Computed values

When an In atom (with a share of the trapped electrons; neighbours O at 2.12, 2.24, 2.30, 2.47 and 2.52 Å; nearest metal In at 3.07 Å; 2.64 Å from the defect) at interstitial H (charge -1; as a hydroxyl; nearest metals In at 2.3 Å, Zn at 2.5 Å, In at 2.6 Å, Zn at 2.8 Å and In at 2.9 Å) in amorphous In-Ga-Zn oxide (In:Ga:Zn = 4:2:3) is calculated with r2SCAN (remark: not checked against measurements; a learned potential made the glass; metals trap two of the electrons, and in HSE06 such forms are almost never as stable as charge +1; includes a lasting rearrangement of the glass; without the cell's charged background, about 0.2 eV higher per unit of positive charge; with the core hole its sign may differ), the initial-state In 1s core-level binding energy shift relative to the In average in the defect-free film is 0.41 eV and the initial-state In 1s core-level shift (CLS) from the same atom's binding energy in the pristine structure is 0.48 eV.

We ran r2SCAN on an In atom (bonded to 5 O; 3.72 Å from the defect) at an O vacancy holding one H (charge -1; as H on metal; the missing O was bonded to 2 Ga and 1 Zn; nearest metals Ga at 1.7 Å, Ga at 1.9 Å, Zn at 2.4 Å, Ga at 2.6 Å and Ga at 3.7 Å) in non-crystalline In–Ga–Zn oxide with [In]:[Ga]:[Zn] = 2:1:1 (remark: not checked against measurements; a learned potential made the glass; the structure isn't a minimum in HSE06; metals trap two of the electrons, and in HSE06 such forms are almost never as stable as charge +1; without the cell's charged background, about 0.2 eV higher per unit of positive charge; with the core hole its sign may differ) and found that its initial-state In 1s core-level binding energy shift relative to the In average in the defect-free film is -0.26 eV and its initial-state In 1s core-level shift (CLS) from the same atom's binding energy in the pristine structure is 0.03 eV.

We ran r2SCAN on an In atom (bonded to 5 O; 3.59 Å from the defect) at an O vacancy holding one H (charge +1; as H on metal; the missing O was bonded to 2 In and 1 Zn; nearest metals In at 1.7 Å, In at 2.4 Å, Ga at 3.1 Å, Zn at 3.3 Å and In at 3.6 Å) in low-density a-InGaZnO₄ (ρ = 4.75 g/cm³) (remark: not checked against measurements; a learned potential made the glass; without the cell's charged background, about 0.2 eV higher per unit of positive charge; with the core hole its sign may differ) and found that its initial-state In 1s core-level binding energy shift relative to the In average in the defect-free film is 0.23 eV and its initial-state In 1s core-level shift (CLS) from the same atom's binding energy in the pristine structure is 0.07 eV.

We ran r2SCAN on an In atom (bonded to 5 O and 1 H; to 5 O without the defect; 2.03 Å from the defect) at interstitial H (charge -1; as H on metal; nearest metals In at 1.8 Å, In at 2.0 Å, In at 2.5 Å, In at 3.3 Å and In at 3.7 Å) in amorphous In₂O₃ (remark: not checked against measurements; a learned potential made the glass; usually not the lowest form at this charge; without the cell's charged background, about 0.2 eV higher per unit of positive charge; with the core hole its sign may differ) and found that its initial-state In 1s core-level binding energy shift relative to the In average in the defect-free film is -0.24 eV and its initial-state In 1s core-level shift (CLS) from the same atom's binding energy in the pristine structure is -0.35 eV.

When an In atom (bonded to 5 O; to 6 O without the defect; 2.42 Å from the defect) at an O vacancy (charge +2; the missing O was bonded to 2 In and 2 Zn; nearest metals Zn at 2.4 Å, In at 2.4 Å, In at 2.4 Å, Zn at 2.9 Å and Zn at 3.4 Å) in amorphous In-Ga-Zn oxide (In:Ga:Zn = 1:1:4) is calculated with r2SCAN (remark: not checked against measurements; a learned potential made the glass; without the cell's charged background, about 0.2 eV higher per unit of positive charge; with the core hole its sign may differ), the initial-state In 1s core-level binding energy shift relative to the In average in the defect-free film is 0.79 eV and the initial-state In 1s core-level shift (CLS) from the same atom's binding energy in the pristine structure is 0.40 eV.

We ran r2SCAN on an In atom (bonded to 5 O; 2.27 Å from the defect) at an O vacancy (charge +2; the missing O was bonded to 3 In and 1 Ga; nearest metals Ga at 1.9 Å, In at 2.3 Å, In at 2.5 Å, In at 2.5 Å and In at 3.4 Å) in amorphous In-Ga oxide (In:Ga = 3:1) (remark: not checked against measurements; a learned potential made the glass; includes a lasting rearrangement of the glass; without the cell's charged background, about 0.2 eV higher per unit of positive charge; with the core hole its sign may differ) and found that its initial-state In 1s core-level binding energy shift relative to the In average in the defect-free film is 0.08 eV and its initial-state In 1s core-level shift (CLS) from the same atom's binding energy in the pristine structure is 0.14 eV.

We ran r2SCAN on an In atom (bonded to 5 O; to 6 O without the defect; 2.19 Å from the defect) at an O vacancy (charge 0; the missing O was bonded to 3 In and 1 Zn; nearest metals In at 1.8 Å, Zn at 1.8 Å, In at 2.2 Å, In at 2.9 Å and Zn at 3.7 Å) in non-crystalline In–Ga–Zn oxide with [In]:[Ga]:[Zn] = 1:1:2 (remark: not checked against measurements; a learned potential made the glass; with the core hole its sign may differ) and found that its initial-state In 1s core-level binding energy shift relative to the In average in the defect-free film is 0.63 eV and its initial-state In 1s core-level shift (CLS) from the same atom's binding energy in the pristine structure is 0.39 eV.

We ran r2SCAN on an In atom (bonded to 5 O; to 6 O without the defect; 2.31 Å from the defect) at an O vacancy (charge 0; the missing O was bonded to 3 In; nearest metals In at 1.9 Å, In at 2.0 Å, In at 2.3 Å, In at 3.5 Å and In at 3.8 Å) in non-crystalline In–Ga–Zn oxide with [In]:[Ga]:[Zn] = 10:1:1 (remark: not checked against measurements; a learned potential made the glass; it may ionize in a larger cell; with the core hole its sign may differ) and found that its initial-state In 1s core-level binding energy shift relative to the In average in the defect-free film is -0.21 eV and its initial-state In 1s core-level shift (CLS) from the same atom's binding energy in the pristine structure is 0.51 eV.

When an In atom (neighbours O at 2.06, 2.09, 2.11, 2.13 and 2.21 Å; nearest metal Ga at 3.13 Å; 2.48 Å from the defect) at an O vacancy (charge +2; the missing O was bonded to 3 In and 1 Ga; nearest metals Ga at 2.1 Å, In at 2.5 Å, In at 2.5 Å, In at 2.6 Å and Zn at 2.8 Å) in non-crystalline In–Ga–Zn oxide with [In]:[Ga]:[Zn] = 4:1:1 is calculated with r2SCAN (remark: not checked against measurements; a learned potential made the glass; without the cell's charged background, about 0.2 eV higher per unit of positive charge; with the core hole its sign may differ), the initial-state In 1s core-level binding energy shift relative to the In average in the defect-free film is 0.34 eV and the initial-state In 1s core-level shift (CLS) from the same atom's binding energy in the pristine structure is 0.56 eV.

We ran r2SCAN on an In atom (bonded to 5 O; 3.10 Å from the defect) at interstitial H (charge -1; as H on metal; nearest metals In at 1.7 Å, In at 2.1 Å, In at 3.1 Å, In at 3.5 Å and Ga at 4.0 Å) in non-crystalline In–Ga–Zn oxide with [In]:[Ga]:[Zn] = 3:1:1 (remark: not checked against measurements; a learned potential made the glass; usually not the lowest form at this charge; includes a lasting rearrangement of the glass; without the cell's charged background, about 0.2 eV higher per unit of positive charge; with the core hole its sign may differ) and found that its initial-state In 1s core-level binding energy shift relative to the In average in the defect-free film is 0.08 eV and its initial-state In 1s core-level shift (CLS) from the same atom's binding energy in the pristine structure is 0.07 eV.

When an In atom (neighbours O at 2.00, 2.02, 2.13, 2.22, 2.55 and 2.57 Å; nearest metal Ga at 3.17 Å) in non-crystalline In-Ga oxide of metal composition In:Ga = 1:5 (defect-free, quenched sample 2) is calculated with r2SCAN (remark: not checked against measurements; a learned potential made the glass), the initial-state In 1s core-level binding energy shift relative to the In average in the defect-free film is 0.06 eV.

When an In atom (bonded to 6 O; 3.41 Å from the defect) at interstitial H (charge +1; as a hydroxyl; nearest metals Ga at 2.5 Å, Ga at 2.7 Å, In at 2.7 Å, In at 2.7 Å and Ga at 2.8 Å) in amorphous In-Ga oxide (In:Ga = 1:1) is calculated with r2SCAN (remark: not checked against measurements; a learned potential made the glass; without the cell's charged background, about 0.2 eV higher per unit of positive charge; with the core hole its sign may differ), the initial-state In 1s core-level binding energy shift relative to the In average in the defect-free film is -0.35 eV and the initial-state In 1s core-level shift (CLS) from the same atom's binding energy in the pristine structure is 0.25 eV.